Simulation summary

a shorted capacitor of tetragonal (P4mm) PbZr0.5Ti0.5O3 (001) between Ru(0001) electrodes (11 cation planes thick, ending in PbO, ordered alloy, hcp Ru strained to fit the film, single domain) was studied in r²SCAN+rVV10 (remark: not checked against measurements; an interface reacted), where its zero-field polarization along the film normal for the mid-film geometry equals 91.8 μC/cm², its electric displacement at the centre of the film equals 93.5 μC/cm² and its strain normal to the interface at the film's mid-thickness, taking bulk with the same in-plane lattice as zero equals 0.9 %. a short-circuited capacitor of monoclinic P21/c ZrO2 (001) between Ta-terminated TaN(111) electrodes (8 cation planes thick, clamped to the polar phase's lattice, twofold axis a along the polar phase's long axis, rock-salt TaN strained to fit the film, abrupt single-domain model) was studied in r²SCAN+rVV10 (remark: not checked against measurements), where its zero-field OOP polarization of the mid-film geometry (ref. cubic fluorite) equals 0.0 μC/cm², its electric displacement at the centre of the film equals 0.0 μC/cm² and its strain normal to the interface at the film's mid-thickness, taking bulk with the same in-plane lattice as zero equals 0.2 %.